With r²SCAN, we obtain for a Ga atom (bonded to 4 O; 3.32 Å from the defect) at interstitial H (charge -1; as a hydroxyl; nearest metals In at 2.5 Å, In at 2.5 Å, In at 2.8 Å, Zn at 2.8 Å and In at 3.0 Å) in a-InGaZnO4 (cooling rate 270 K/ps) (remark: not checked against measurements; a learned potential made the glass; metals trap two of the electrons, and in HSE06 such forms are almost never as stable as charge +1; without the cell's charged background, about 0.2 eV higher per unit of positive charge; with the core hole its sign may differ) an initial-state Ga 1s core-level binding energy shift relative to the Ga average in the defect-free film of 0.63 eV and an initial-state Ga 1s core-level binding energy shift relative to the same atom in the defect-free structure of -0.03 eV. With r²SCAN, we obtain for a Ga atom (neighbours O at 1.82, 1.89, 1.92, 2.03 and 2.05 Å; nearest metal Zn at 2.86 Å) in amorphous In-Ga-Zn oxide (In:Ga:Zn = 1:3:6) (defect-free, quenched sample 4) (remark: not checked against measurements; a learned potential made the glass) an initial-state Ga 1s core-level binding energy shift relative to the Ga average in the defect-free film of -0.26 eV. With r²SCAN, we obtain for a Ga atom (bonded to 4 O; 4.00 Å from the defect) at an O vacancy holding one H (charge +1; as H on metal; the missing O was bonded to 1 In and 2 Zn; nearest metals Zn at 1.8 Å, Zn at 1.9 Å, In at 2.8 Å, Zn at 2.8 Å and Zn at 3.3 Å) in a-In–Ga–Zn–O with cation ratio In:Ga:Zn = 1:1:2 (remark: not checked against measurements; a learned potential made the glass; without the cell's charged background, about 0.2 eV higher per unit of positive charge; with the core hole its sign may differ) an initial-state Ga 1s core-level binding energy shift relative to the Ga average in the defect-free film of 0.21 eV and an initial-state Ga 1s core-level binding energy shift relative to the same atom in the defect-free structure of 0.17 eV. Calculations on a Ga atom (with a share of the trapped electrons; neighbours O at 1.89, 1.94 and 1.95 Å; nearest metal Ga at 2.49 Å; 1.63 Å from the defect) at an O vacancy holding one H (charge -1; as H on metal; the missing O was bonded to 3 Ga; nearest metals Ga at 1.6 Å, Ga at 1.6 Å, Ga at 2.1 Å, Ga at 3.3 Å and Ga at 3.4 Å) in amorphous Ga2O3 with r²SCAN (remark: not checked against measurements; a learned potential made the glass; metals trap two of the electrons, and in HSE06 such forms are almost never as stable as charge +1; without the cell's charged background, about 0.2 eV higher per unit of positive charge; with the core hole its sign may differ) yield an initial-state Ga 1s core-level binding energy shift relative to the Ga average in the defect-free film of 0.28 eV and an initial-state Ga 1s core-level binding energy shift relative to the same atom in the defect-free structure of -0.01 eV. With r²SCAN, we obtain for a Ga atom (neighbours O at 1.81, 1.82 and 1.84 Å; H at 1.72 Å; nearest metal Zn at 2.94 Å; 1.72 Å from the defect) at an O vacancy holding one H (charge +1; as H on metal; the missing O was bonded to 1 In and 2 Ga; nearest metals Ga at 1.9 Å, Ga at 1.9 Å, In at 2.7 Å, Zn at 3.4 Å and In at 3.5 Å) in amorphous In-Ga-Zn oxide (In:Ga:Zn = 1:3:2) (remark: not checked against measurements; a learned potential made the glass; without the cell's charged background, about 0.2 eV higher per unit of positive charge; with the core hole its sign may differ) an initial-state Ga 1s core-level binding energy shift relative to the Ga average in the defect-free film of 0.71 eV and an initial-state Ga 1s core-level binding energy shift relative to the same atom in the defect-free structure of 0.69 eV. Calculations on a Ga atom (bonded to 5 O; 3.14 Å from the defect) at an O vacancy (charge 0; the missing O was bonded to 2 In and 1 Ga; nearest metals In at 1.7 Å, In at 2.3 Å, Ga at 2.4 Å, Ga at 3.1 Å and Zn at 3.5 Å) in a-In–Ga–Zn–O with cation ratio In:Ga:Zn = 3:1:2 with r²SCAN (remark: not checked against measurements; a learned potential made the glass; it may ionize in a larger cell; with the core hole its sign may differ) yield an initial-state Ga 1s core-level binding energy shift relative to the Ga average in the defect-free film of 0.41 eV and an initial-state Ga 1s core-level binding energy shift relative to the same atom in the defect-free structure of 0.10 eV. With r²SCAN, we obtain for a Ga atom (bonded to 4 O and 1 H; to 4 O without the defect; 1.83 Å from the defect) at interstitial H (charge -1; as H on metal; nearest metals Zn at 1.6 Å, Ga at 1.8 Å, In at 3.0 Å, In at 3.2 Å and Zn at 3.3 Å) in a-In–Ga–Zn–O with cation ratio In:Ga:Zn = 2:1:1 (remark: not checked against measurements; a learned potential made the glass; usually not the lowest form at this charge; without the cell's charged background, about 0.2 eV higher per unit of positive charge; with the core hole its sign may differ) an initial-state Ga 1s core-level binding energy shift relative to the Ga average in the defect-free film of -0.23 eV and an initial-state Ga 1s core-level binding energy shift relative to the same atom in the defect-free structure of -0.04 eV. With r²SCAN, we obtain for a Ga atom (bonded to 4 O; 2.93 Å from the defect) at interstitial H (charge -1; as H on metal; nearest metals Zn at 1.6 Å, Ga at 2.2 Å, Ga at 2.4 Å, Ga at 2.9 Å and Ga at 3.0 Å) in amorphous Ga-Zn oxide (Ga:Zn = 1:1) (remark: not checked against measurements; a learned potential made the glass; usually not the lowest form at this charge; without the cell's charged background, about 0.2 eV higher per unit of positive charge; with the core hole its sign may differ) an initial-state Ga 1s core-level binding energy shift relative to the Ga average in the defect-free film of 0.02 eV and an initial-state Ga 1s core-level binding energy shift relative to the same atom in the defect-free structure of -0.10 eV. With r²SCAN, we obtain for a Ga atom (bonded to 5 O; 3.25 Å from the defect) at an O vacancy holding one H (charge +1; as H on metal; the missing O was bonded to 1 In and 2 Ga; nearest metals Ga at 2.1 Å, Ga at 2.4 Å, In at 2.7 Å, Zn at 3.2 Å and Zn at 3.2 Å) in amorphous In-Ga-Zn oxide (In:Ga:Zn = 2:1:2) (remark: not checked against measurements; a learned potential made the glass; without the cell's charged background, about 0.2 eV higher per unit of positive charge; with the core hole its sign may differ) an initial-state Ga 1s core-level binding energy shift relative to the Ga average in the defect-free film of 0.10 eV and an initial-state Ga 1s core-level binding energy shift relative to the same atom in the defect-free structure of 0.03 eV. With r²SCAN, we obtain for a Ga atom (neighbours O at 1.81, 1.81, 1.87 and 1.88 Å; nearest metal In at 2.98 Å) in indium gallium oxide (amorphous, 3 In per 1 Ga) (defect-free, melt-quenched sample 2) (remark: not checked against measurements; a learned potential made the glass) an initial-state Ga 1s core-level binding energy shift relative to the Ga average in the defect-free film of -0.37 eV. With r²SCAN, we obtain for a Ga atom (neighbours O at 1.85, 1.85 and 1.86 Å; H at 1.59 Å; nearest metal Ga at 3.22 Å; 1.59 Å from the defect) at an O vacancy holding one H (charge +1; as H on metal; the missing O was bonded to 2 In, 1 Ga and 1 Zn; nearest metals Ga at 1.9 Å, In at 2.4 Å, In at 2.5 Å, Zn at 2.6 Å and In at 3.4 Å) in a-In–Ga–Zn–O with cation ratio In:Ga:Zn = 3:1:1 (remark: not checked against measurements; a learned potential made the glass; without the cell's charged background, about 0.2 eV higher per unit of positive charge; with the core hole its sign may differ) an initial-state Ga 1s core-level binding energy shift relative to the Ga average in the defect-free film of 0.21 eV and an initial-state Ga 1s core-level binding energy shift relative to the same atom in the defect-free structure of 0.34 eV. With r²SCAN, we obtain for a Ga atom (bonded to 5 O; 2.57 Å from the defect) at interstitial H (charge +1; as a hydroxyl; nearest metals Ga at 2.5 Å, Ga at 2.6 Å, Ga at 2.6 Å, In at 2.8 Å and In at 2.9 Å) in indium gallium oxide (amorphous, 2 In per 1 Ga) (remark: not checked against measurements; a learned potential made the glass; without the cell's charged background, about 0.2 eV higher per unit of positive charge; with the core hole its sign may differ) an initial-state Ga 1s core-level binding energy shift relative to the Ga average in the defect-free film of 0.13 eV and an initial-state Ga 1s core-level binding energy shift relative to the same atom in the defect-free structure of -0.13 eV. Calculations on a Ga atom (bonded to 4 O; to 5 O without the defect; 2.36 Å from the defect) at an O vacancy (charge +2; the missing O was bonded to 1 In and 2 Ga; nearest metals Ga at 2.2 Å, In at 2.3 Å, Ga at 2.4 Å, Ga at 3.4 Å and Zn at 3.5 Å) in amorphous In-Ga-Zn oxide (In:Ga:Zn = 2:3:1) with r²SCAN (remark: not checked against measurements; a learned potential made the glass; without the cell's charged background, about 0.2 eV higher per unit of positive charge; with the core hole its sign may differ) yield an initial-state Ga 1s core-level binding energy shift relative to the Ga average in the defect-free film of -0.15 eV and an initial-state Ga 1s core-level binding energy shift relative to the same atom in the defect-free structure of 0.30 eV. Calculations on a Ga atom (neighbours O at 1.84, 1.86, 1.88 and 1.89 Å; nearest metal Ga at 3.10 Å) in amorphous In-Ga oxide (In:Ga = 1:2) (defect-free, quenched sample 1) with r²SCAN (remark: not checked against measurements; a learned potential made the glass) yield an initial-state Ga 1s core-level binding energy shift relative to the Ga average in the defect-free film of 0.04 eV. Calculations on a Ga atom (bonded to 4 O; 2.97 Å from the defect) at interstitial H (charge +1; as a hydroxyl; nearest metals Zn at 2.4 Å, Zn at 2.6 Å, In at 2.7 Å, In at 2.7 Å and In at 2.8 Å) in a-In–Ga–Zn–O with cation ratio In:Ga:Zn = 2:2:1 with r²SCAN (remark: not checked against measurements; a learned potential made the glass; without the cell's charged background, about 0.2 eV higher per unit of positive charge; with the core hole its sign may differ) yield an initial-state Ga 1s core-level binding energy shift relative to the Ga average in the defect-free film of 0.25 eV and an initial-state Ga 1s core-level binding energy shift relative to the same atom in the defect-free structure of 0.02 eV. With r²SCAN, we obtain for a Ga atom (bonded to 4 O; 3.47 Å from the defect) at interstitial H (charge -1; as a hydroxyl; nearest metals Zn at 2.3 Å, Ga at 2.5 Å, In at 2.7 Å, In at 2.7 Å and In at 2.7 Å) in amorphous In-Ga-Zn oxide (In:Ga:Zn = 3:2:1) (remark: not checked against measurements; a learned potential made the glass; it may ionize in a larger cell; metals trap two of the electrons, and in HSE06 such forms are almost never as stable as charge +1; includes a lasting rearrangement of the glass; without the cell's charged background, about 0.2 eV higher per unit of positive charge; with the core hole its sign may differ) an initial-state Ga 1s core-level binding energy shift relative to the Ga average in the defect-free film of 0.20 eV and an initial-state Ga 1s core-level binding energy shift relative to the same atom in the defect-free structure of 0.05 eV. Calculations on a Ga atom (with a share of the trapped electrons; neighbours O at 1.84, 1.92 and 1.94 Å; nearest metal Ga at 2.47 Å; 1.61 Å from the defect) at an O vacancy (charge 0; the missing O was bonded to 3 Ga; nearest metals Ga at 1.6 Å, Ga at 1.6 Å, Ga at 2.4 Å, Ga at 3.2 Å and Zn at 3.4 Å) in a-In–Ga–Zn–O with cation ratio In:Ga:Zn = 1:2:1 with r²SCAN (remark: not checked against measurements; a learned potential made the glass; with the core hole its sign may differ) yield an initial-state Ga 1s core-level binding energy shift relative to the Ga average in the defect-free film of 0.08 eV and an initial-state Ga 1s core-level binding energy shift relative to the same atom in the defect-free structure of -0.18 eV. With r²SCAN, we obtain for a Ga atom (bonded to 4 O; 2.59 Å from the defect) at interstitial H (charge -1; as H on metal; nearest metals Ga at 1.6 Å, Ga at 1.9 Å, Ga at 2.6 Å, Zn at 2.7 Å and Zn at 3.2 Å) in amorphous Ga-Zn oxide (Ga:Zn = 2:1) (remark: not checked against measurements; a learned potential made the glass; usually not the lowest form at this charge; without the cell's charged background, about 0.2 eV higher per unit of positive charge; with the core hole its sign may differ) an initial-state Ga 1s core-level binding energy shift relative to the Ga average in the defect-free film of -0.18 eV and an initial-state Ga 1s core-level binding energy shift relative to the same atom in the defect-free structure of 0.02 eV. Calculations on a Ga atom (bonded to 4 O; 2.55 Å from the defect) at interstitial H (charge -1; as a hydroxyl; nearest metals Ga at 2.4 Å, In at 2.4 Å, Ga at 2.6 Å, Ga at 2.7 Å and Ga at 3.3 Å) in amorphous In-Ga-Zn oxide (In:Ga:Zn = 1:4:1) with r²SCAN (remark: not checked against measurements; a learned potential made the glass; metals trap two of the electrons, and in HSE06 such forms are almost never as stable as charge +1; includes a lasting rearrangement of the glass; without the cell's charged background, about 0.2 eV higher per unit of positive charge; with the core hole its sign may differ) yield an initial-state Ga 1s core-level binding energy shift relative to the Ga average in the defect-free film of -0.34 eV and an initial-state Ga 1s core-level binding energy shift relative to the same atom in the defect-free structure of -0.30 eV.